According to PBEsol ΔSCF on HSE06 geometries, a Hf atom (bonded to 6 O at 1.92 to 2.63 Å; 1.7 Å into the amorphous HfO2 from the interface) in a stack of amorphous HfO2 on amorphous SiO2 (remark: atoms' shifts narrowly missed their lab check; one small model of the interface; the frozen core made Hf's shifts 21% too large in test molecules) has a hafnium 4f binding energy minus its average over the interior of the amorphous HfO2 layer of 0.17 eV, a Hf 4f binding-energy shift in the initial-state approximation, referenced to the mean line inside the amorphous HfO2 layer of 0.03 eV and a total minus initial-state Hf 4f core-level shift (both relative to the mean line inside the amorphous HfO2) of 0.14 eV.

At the HSE06 level, F_O in an MIM capacitor (orthorhombic Hf0.5Zr0.5O2 insulator, TiN(111) electrodes) (1.1 Å from the outermost atomic plane of the electrode at interface 1, coordinated by 3 Ti and 1 Zr, 6.3×10¹³ cm⁻²) (remark: one site in one model; includes another atom's leaving its site; run without spin) shows a Bader charge transfer from defect to electrode, in electrons gained by the electrode of 1.20 and a charge state of the F atom by Bader charge partitioning of -0.86 e.

At the r2SCAN level, a free-standing (111) slab, 1.1 nm thick, of Rh (rhodium) [Fm-3m] (5 monolayers, 300 K, transport along [10-1]) (remark: not checked against measurements; magnetic here, unlike the bulk, perhaps spuriously; functionals differ widely on its moments) shows a width-normalized ballistic conductance of 25.1 G₀/nm, a ballistic conductance normalised to cross-sectional area of 1.77 ×10¹⁵ S/m², a ballistic conductance per area normalized to the bulk value of 0.766, a σ/σ_bulk in the constant relaxation time approximation with τ = τ_bulk of 0.616 and a max(G_up, G_down)/G_total in the ballistic limit of 50 %.

According to rev-vdW-DF2, a supported Pt_5 cluster on a graphene sheet (non-reacted adsorption configuration) (remark: the same calculation in r2SCAN+rVV10 missed its lab check; the flat form may be barely stable, or a saddle) has an energy of the heaped or upright form less the flat-lying form of -1.67 eV.

According to a mean-field microkinetic model on r2SCAN+rVV10//rev-vdW-DF2 (worse than guessing on published processes), thermal ALD of Ir on Ir(111) from Ir(MeCp)(cod), then chd (doses: 10 Pa for 2 s then 100 Pa for 10 s, with 5 s purges, chd: 1,3-cyclohexadiene, cod: 1,5-cyclooctadiene) (remark: this model missed its lab check; the model has no sink for the precursor's carbon, so any that stays limits growth; no growth of Ir; that may be false, as this functional puts deposition too far uphill) has a net GPC (Ir, 100 °C) of 0.00 atoms/nm², a net GPC (Ir, 200 °C) of 0.00 atoms/nm² and a net GPC (Ir, 300 °C) of 0.00 atoms/nm².

At the ωB97M-V//ωB97X-D3(BJ) level, gaseous CuI (name: copper monoiodide) shows an energy change on structural relaxation of the cation after vertical ionization of -0.01 eV and a ΔE_relax (anion, neutral geometry → anion geometry) of -0.07 eV.

According to LAK on r2SCAN geometries, a Ga atom (bonded to 4 O; 3.90 Å from the defect) at interstitial H (charge +1; as a hydroxyl; nearest metals Ga at 2.5 Å, In at 2.7 Å, In at 3.0 Å, In at 3.3 Å and Zn at 3.5 Å) in amorphous In-Ga-Zn-O (In:Ga:Zn = 2:1:1) (remark: such values missed their lab check; a learned potential made the glass; the sign means little, as η is near 1) has a gallium-71 quadrupolar coupling C_Q of -13.1 MHz.

At the PBEsol ΔSCF on HSE06 geometries level, an O atom (bonded to 2 Hf at 2.13 to 2.22 Å and 2 Zr at 2.20 to 2.26 Å; 4.9 Å from the defect's centre; 2.4 Å into the orthorhombic Hf0.5Zr0.5O2 from the interface) at an O vacancy (charge 0; 2.1 Å into the amorphous SiO2 from the interface) in a stack of o-phase Hf0.5Zr0.5O2(100) on an amorphous SiO2 layer (remark: atoms' shifts narrowly missed their lab check; one small model of the interface; the alloy is an ordered stand-in) shows a defect-induced shift in the O 1s binding energy of the same atom of -0.02 eV, a contribution of initial-state effects to the oxygen 1s XPS shift compared with the same atom without the defect of 0.00 eV and a screening part of the defect-induced O 1s core-level shift (same atom, with vs. without the defect) of -0.02 eV.

According to scalar-relativistic r2SCAN, an isolated pair of neutral Ge and I atoms (lowest electronic state found, spin-unrestricted) has a total spin squared ⟨S²⟩ at an interatomic distance of 1.3 Å of 0.76, a total spin squared ⟨S²⟩ at an interatomic distance of 1.4 Å of 0.76, a total spin squared ⟨S²⟩ at an interatomic distance of 1.5 Å of 0.76, a total spin squared ⟨S²⟩ at an interatomic distance of 1.6 Å of 0.76, a total spin squared ⟨S²⟩ at an interatomic distance of 1.8 Å of 0.76 and a total spin squared ⟨S²⟩ at an interatomic distance of 2 Å of 0.76.

At the LAK level, CuLi2P [P6_3/mmc] (crystal structure from r2SCAN) shows an average Fermi velocity of 5.70 ×10⁵ m/s.

According to B2GP-PLYP-D3(BJ)//ωB97X-D3(BJ), the vapor-phase elimination of atomic Cl from InCl2(OH) to give InCl(OH) (remark: not checked against measurements) has a BDE at 0 K of 3.64 eV.

According to HSE06, (Ti_MoV_Te) pair in suspended monolayer 2H-MoTe2 (remark: not checked against measurements) has a formation energy when neutral (from hcp Ti, bcc Mo and solid Te) of 1.68 eV.

At the r2SCAN+rVV10 level, the reaction Si-N + H2O → Si-OH + H-N of one molecule with one Si-N bond in Si2N2O with an amorphous structure (for one representative 1.75 Å Si–N bond, attacked Si coordinated by 4 N, leaving N by 3 Si, at 90° and 151° to the breaking bond) (remark: this method missed its lab check on reaction energies; a learned potential made the glass) shows a Gibbs energy of reaction Δ_rG (25 °C, all partial pressures 1 bar) of 1.39 eV, a Gibbs energy of reaction Δ_rG (400 °C, all partial pressures 1 bar) of 2.04 eV and a Gibbs energy of reaction Δ_rG (900 °C, all partial pressures 1 bar) of 2.87 eV.

According to rev-vdW-DF2, the reaction Ru(Me-amd)(CO)* → Ru(CO)* + Me-amd* on Ru(0001) precovered with 9.8 O per nm² (1.02 nm² cell, Me-amd: N,N'-dimethylacetamidinate) (remark: this method puts whole depositions too far uphill) has a surface reaction energy ΔE, each adsorbate in its own cell of 0.05 eV.

According to PBEsol, Hf_i migration in beta-silicon nitride (path: the lowest for long-range travel along one line, charge +2) (remark: not checked against measurements) has a migration barrier E_m of 0.60 eV and a volume of migration, defined as +∂E_m/∂p of -0.7 Å³.

At the HSE06-D3(BJ)//r2SCAN+rVV10 level, the reaction Mg* + 2 Cl* + 2 CO(g) → Mg vacancy + MgCl2(CO)2(g) at a top Mg atom (originally bonded to 5 Cl) on MgCl2(10-14) (1.56 nm² cell) (remark: not checked against measurements) shows a ΔE_overall per atom removed of 2.61 eV.